Simulation summary

Within EAM (force field), Pt3Ta (space group Pmmn) (biaxial ε∥ = -3%, (001) plane) is found to have an energy relative to the unstrained cell of 17.11 meV/atom and a mean in-plane stress, positive in tension of -5.713 GPa.
GaLaSrO4 (space group I4mm) (biaxial ε∥ = +0.75%, (110) plane) was studied in vdW-DF-cx, where its energy relative to the unstrained cell equals 1.371 meV/atom and its mean in-plane stress, positive in tension equals 2.104 GPa.
Within PET-OMat-S (machine-learned potential), K5AgSe3 (space group P-62m) (-0.75% biaxial strain in the (0001) plane) is found to have an energy relative to the unstrained cell of 0.676 meV/atom and a mean in-plane stress, positive in tension of -0.384 GPa.
Sc3Y2N5 (space group R-3m) (biaxial ε∥ = +0.5%, (0001) plane) was studied in LDA, where its energy relative to the unstrained cell equals 0.794 meV/atom and its mean in-plane stress, positive in tension equals 2.238 GPa.